We ran LDA on r2SCAN+rVV10 geometries on a ferroelectric o-phase (Pca21) ZrO2 (111) layer between two grounded Ru (0001) contacts (6 cation planes thick, hcp Ru strained to fit the film, abrupt single-domain model, polarization counted from cubic fluorite, with 1/2 O removed and 1/2 F added for each outermost cation at its top interface, at the top electrode) (remark: the same calculation in r2SCAN+rVV10 missed its lab check; includes any change in the interface's bonding) and found that its ferroelectric modulation of the electron barrier height (polarisation away from minus towards the electrode) is -0.29 eV.
When an O atom (bonded to 3 Ga; 3.30 Å from the defect) (the higher in coupling of 2 such) at interstitial H (charge -1; as H on metal; nearest metals Ga at 1.6 Å, Ga at 2.8 Å, Ga at 2.9 Å, Ga at 3.0 Å and Ga at 3.2 Å) in amorphous Ga2O3 is calculated with r2SCAN meta-GGA (remark: such values missed their lab check; a learned potential made the glass; usually not the lowest form at this charge), the C_Q(¹⁷O) is 6.05 MHz and the EFG asymmetry parameter η is 0.22.
When an adlayer of iPr-amd on Al-terminated Ni2Al3(10-11) (1.93 nm² cell, iPr-amd: N,N'-diisopropylacetamidinate) is calculated with rev-vdW-DF2, the WF at 0.5 per nm² is 3.29 eV, the mean atoms-in-molecules (Bader) net charge per adsorbate at 0.5 per square nanometre is -1.05 e, the WF at 1.0 per nm² is 2.87 eV, the mean atoms-in-molecules (Bader) net charge per adsorbate at 1.0 per square nanometre is -1.07 e, the WF at 1.6 per nm² is 2.60 eV and the mean atoms-in-molecules (Bader) net charge per adsorbate at 1.6 per square nanometre is -1.09 e.
When an interstitial phosphorus atom in beta-silicon nitride (q = +2, spin S = 1/2) is calculated with PBEsol (partly with r2SCAN force constants) + T-matrix (remark: not checked against measurements; the defect's scattering is probably a little low; a charged defect's resonance can depend on the cell's size; leaves out scattering by the defect's spin or reorientation; this method makes the pure crystal's conductivity far too high), the lowest resonant phonon-scattering frequency, sharp or broad, from the scattering phase shifts is 3.8 THz.
We ran rev-vdW-DF2 on a 6-atom Re cluster on a single sheet of h-BN (most stable structure located, not reacted with the substrate) (remark: the same calculation in r2SCAN+rVV10 missed its lab check; a cluster changed between flat and heaped in this method; the flat form isn't level) and found that its energy gain per atom on clustering of isolated adatoms (positive if clustering is favorable) is 4.48 eV, its formation energy per metal atom (reference: bulk metal) is 3.41 eV, its average binding energy per atom of the supported cluster, free-atom reference (positive = bound) is 4.67 eV, its ΔE of fission into supported clusters of size 4 and 2 is 8.16 eV and its ΔE of fission into supported clusters of size 3 and 3 is 9.16 eV.
When N on C's site with added H near the interface of nitrided SiO2 on the polar faces of 4H-SiC (interface 1, nitrided SiO2 against the Si face ((0001)) of 4H-SiC, 6.4 Å into the 4H-SiC) is calculated with HSE06 hybrid DFT (remark: one site in one model; the passivant doesn't stay bonded at the defect; this method missed its lab check), the isotropic part of the 1H hyperfine tensor at the atom with the largest spin, charge state +1 is 991.9 MHz.
When an interstitial cobalt atom in α-alumina (R-3c) (defect conc. 1E20/cm3, q = +1, 2 unpaired e⁻, directional avg., excl. free-carrier scattering) is calculated with HSE06 (partly with r2SCAN force constants) + T-matrix and Boltzmann transport (remark: the same calculation in r2SCAN missed its lab check on dopants that give free carriers; the defect's scattering is probably a little low; leaves out scattering by the defect's spin or reorientation), the lattice contribution to the thermal conductivity at 200 K is 48.1 W m⁻¹ K⁻¹, the lattice contribution to the thermal conductivity at 400 K is 21.3 W m⁻¹ K⁻¹ and the lattice contribution to the thermal conductivity at 600 K is 14.4 W m⁻¹ K⁻¹.
We ran rev-vdW-DF2 on the O in-diffusion saddle point for the mixed Al–Ru termination of RuAl(110) (adsorbed oxygen at 5.3 atoms per nm² (4 per cell), only the most loosely bound atom going subsurface, between its most favorable sites on the surface and at most 2.15 Å below it) and found that its perpendicular height of oxygen measured from the outermost atoms of the clean surface is -0.34 Å, its closest oxygen–aluminum contact distance is 1.82 Å, its closest oxygen–ruthenium contact distance is 2.05 Å, its distance from O to its nearest O neighbor in the adlayer is 2.65 Å and its net Bader charge of O is -1.37 e.
When an O atom (bonded to 1 Ga and 2 Zn; 2.51 Å from the defect) at interstitial H (charge -1; as a hydroxyl; nearest metals Zn at 2.5 Å, Zn at 2.6 Å, Ga at 2.7 Å, Zn at 2.7 Å and Ga at 2.7 Å) in amorphous Ga-Zn oxide (Ga:Zn = 1:2) is calculated with LAK on r2SCAN geometries (remark: such values missed their lab check; a learned potential made the glass; metals trap two of the electrons, and in HSE06 such forms are almost never as stable as charge +1; includes a lasting rearrangement of the glass), the C_Q(¹⁷O) is 4.17 MHz.
We ran r2SCAN meta-GGA on molybdenum replacing aluminum in wurtzite aluminum nitride (total magnetic moment 3 μB for q = 0 and 4 μB for q = -1, metastable configuration at q = 0) and found that its configuration-coordinate difference ΔQ between the q = 0 and q = -1 equilibrium geometries is 2.46 amu^½ Å and its largest single-atom relaxation between charge states 0 and -1 is 0.22 Å.
When the reaction O-AlMeCl* + H2O → O-AlCl(OH)* + CH4 (co-reactant's ligand exchange; following O-H* + AlMe2Cl → O-AlMeCl* + CH4; the grafted Al is bonded to one O and one OH of the surface) on hydroxylated monoclinic HfO2(-111), with 2.3 terminal OH and 2.3 bridging OH per nm² (1.31 nm² cell) is calculated with r2SCAN+rVV10, the d(H–C) at the TS (bond formed) is 1.44 Å, the d(Al–O) at the TS (bond formed) is 1.92 Å, the d(O–H) at the TS (bond cleaved) is 1.20 Å, the d(Al–C) at the TS (bond cleaved) is 2.13 Å and the lower bound on the imaginary mode frequency at the first-order saddle point is 1097 cm^-1.
When a lattice Al atom given an initial recoil energy in cubic aluminum antimonide (F-43m) (struck atom bonded to 4 Sb, 144 atoms per cell, 0 K, momentum transfer along [-1 -0.72 0.65], 11° off the direction to a bonded atom, Sb lying 2.6 Å downrange at a lateral offset of 0.5 Å) is calculated with r2SCAN molecular dynamics, the largest single-atom E_kin excluding the struck atom, following a recoil of 18.8 eV is 7.8 eV and the largest single-atom E_kin excluding the struck atom, following a recoil of 20.6 eV is 8.6 eV.
We ran ωB97M-V/SMD//B3LYP-D4 on the third transition state in the aqueous cleavage of the Si-N bond of Si(NHSiH3)(NH2)2-NHSiH3 (a cluster model of silicon nitride) by HF2⁻ with NH4⁺ (3 further explicit waters, etchant at 1 mol/L, its parts already together, associative path; at this point: Si-F forms) and found that its Wiberg bond index of the Si–N bond to the leaving group is 0.73, its q_IAO(central Si) is 1.77 e, its leaving-nitrogen IAO charge is -1.20 e and its Wiberg index of the developing Si···F bond is 0.11.
We ran RPBE-D3//r2SCAN+rVV10 on SF6 adsorbed on bare hexagonal La2O3(0001) (coverage 0.83 per nm², reacted: split into SF4 (on La) and 2 × F (on La), 2 S-F bonds opened) (remark: not checked against measurements; other products may be lower) and found that its E_ads for reactive adsorption from the gas phase (negative if exothermic) is -1.54 eV.
When the elementary step Si3H8* → SiH3SiHSiH3* + H* on CoSi(100) (Co/Si termination) precovered with 1.9 ethylcyclopentadienyl (EtCp) per nm² (A = 1.56 nm²) is calculated with harmonic transition-state theory on rev-vdW-DF2 (remark: this method missed its lab check on clean surfaces' barriers; it may split as it lands; the barrier may be too high, as the path starts above the reactants' lowest state), the base-10 logarithm of the forward reaction rate constant in s⁻¹ at 200 °C is 8.3, the base-10 logarithm of the forward reaction rate constant in s⁻¹ at 300 °C is 9.3 and the base-10 logarithm of the forward reaction rate constant in s⁻¹ at 400 °C is 9.9.
When InGaZnO4 (R3m) with Ta on 4% of the Ga sites (4.9×10²⁰ cm⁻³) (crystal with Ga and Zn in separate layers, periodic array of neutral dopants, at the undoped r2SCAN lattice, no spin-orbit coupling) is calculated with TASK on r2SCAN geometries (remark: the same calculation in HSE06 missed its lab check), the conductivity effective mass along c (pristine host, rigid-band model, same electron density) is 0.444 mₑ and the in-plane (⊥ c) electron optical mass for the rigid-band host at equal carrier concentration is 0.415 mₑ.